Calculated properties

At the PBEsol level, Hf2ZrPd4Si4 (Immm) shows a VRH shear modulus G of 95.09 GPa, a Hill-averaged Young's modulus of 243.1 GPa, a Voigt-Reuss-Hill Poisson ratio ν_VRH of 0.279, a longitudinal wave velocity of the polycrystalline aggregate of 5.712 km/s, a speed of sound (shear waves, polycrystal) of 3.165 km/s and an elastic Debye temperature θ_D of 419.3 K.

At the PBEsol level, Fr₂NaTlCl₆ (Fm-3m, no. 225) shows a VRH shear modulus G of 10.95 GPa, a Hill-averaged Young's modulus of 27.87 GPa, a second-order elastic constant C11 of 39.63 GPa, a second-order elastic constant C12 of 10.84 GPa and a second-order elastic constant C44 of 9.10 GPa.

According to CHGNet 0.3.0 (machine-learned potential), BaFe2P2O8 (R-3) has a VRH shear modulus G of 21.65 GPa, a Hill-averaged Young's modulus of 56.42 GPa, a second-order elastic constant C11 of 110.4 GPa, a second-order elastic constant C12 of 59.25 GPa, a second-order elastic constant C13 of 31.41 GPa and a second-order elastic constant C33 of 40.65 GPa.

At the PET-OMat-S (machine-learned potential) level, MgCdHgS₃ (Imm2, no. 44) shows a VRH shear modulus G of 17.43 GPa, a Hill-averaged Young's modulus of 47.10 GPa, a Voigt-Reuss-Hill Poisson ratio ν_VRH of 0.351, a longitudinal wave velocity of the polycrystalline aggregate of 4.007 km/s, a speed of sound (shear waves, polycrystal) of 1.919 km/s and an elastic Debye temperature θ_D of 218.7 K.

At the PBEsol level, CsRbNa₂Cu₂P₂ (Pm, no. 6) shows a VRH shear modulus G of 10.51 GPa, a Hill-averaged Young's modulus of 26.88 GPa, a largest normal-mode wavenumber at the simulation cell's Brillouin-zone center of 364.6 1/cm, a mixing energy relative to CsNaCuP and RbNaCuP in the P21/m structure of 4.086 meV atom⁻¹, a Voigt-Reuss-Hill Poisson ratio ν_VRH of 0.279 and a longitudinal wave velocity of the polycrystalline aggregate of 3.111 km/s.

According to Stillinger-Weber (force field), Zn5SeTe4 (Cm) has a VRH shear modulus G of 24.73 GPa, a Hill-averaged Young's modulus of 65.46 GPa, a Voigt-Reuss-Hill Poisson ratio ν_VRH of 0.324, a longitudinal wave velocity of the polycrystalline aggregate of 4.117 km/s, a speed of sound (shear waves, polycrystal) of 2.102 km/s and an elastic Debye temperature θ_D of 233.2 K.

At the MACE-MPA-0 (machine-learned potential) level, Co₄Pt₃Pd (P4/mmm, no. 123) shows a VRH shear modulus G of 105.2 GPa, a Hill-averaged Young's modulus of 272.0 GPa, a second-order elastic constant C11 of 403.1 GPa, a second-order elastic constant C12 of 98.16 GPa, a second-order elastic constant C13 of 171.6 GPa and a second-order elastic constant C33 of 287.7 GPa.

According to EAM (force field), Co6Pd (P-3m1) has a VRH shear modulus G of 58.44 GPa, a Hill-averaged Young's modulus of 158.4 GPa, a second-order elastic constant C11 of 257.3 GPa, a second-order elastic constant C12 of 158.8 GPa, a second-order elastic constant C13 of 125.0 GPa and a second-order elastic constant C33 of 310.3 GPa.

According to BEEF-vdW, Cs₄Mg₂SnSi (Amm2, no. 38) has a VRH shear modulus G of 4.29 GPa, a Hill-averaged Young's modulus of 11.24 GPa, a largest normal-mode wavenumber at the simulation cell's Brillouin-zone center of 332.0 1/cm, a mixing energy relative to Cs₂MgSi and Cs₂MgSn in the Cmcm structure of 0.451 meV atom⁻¹, a Voigt-Reuss-Hill Poisson ratio ν_VRH of 0.310 and a longitudinal wave velocity of the polycrystalline aggregate of 2.215 km/s.

At the MACE-MPA-0 (machine-learned potential) level, AlZrTaO₆ (P4₂nm, no. 102) shows a VRH shear modulus G of 99.14 GPa, a Hill-averaged Young's modulus of 254.2 GPa, a second-order elastic constant C11 of 250.9 GPa, a second-order elastic constant C12 of 162.1 GPa, a second-order elastic constant C13 of 130.6 GPa and a second-order elastic constant C33 of 431.4 GPa.

According to SevenNet-l3i5 (machine-learned potential), KIrS2 (R3m) has a VRH shear modulus G of 25.36 GPa, a Hill-averaged Young's modulus of 67.14 GPa, a second-order elastic constant C11 of 112.7 GPa, a second-order elastic constant C12 of 58.35 GPa, a second-order elastic constant C13 of 33.36 GPa and a second-order elastic constant C33 of 101.7 GPa.

At the SOGGA level, HfZrSiGeO8 (I-4m2) shows a VRH shear modulus G of 96.22 GPa, a Hill-averaged Young's modulus of 252.0 GPa, a second-order elastic constant C11 of 394.3 GPa, a second-order elastic constant C12 of 79.08 GPa, a second-order elastic constant C13 of 148.3 GPa and a second-order elastic constant C33 of 467.0 GPa.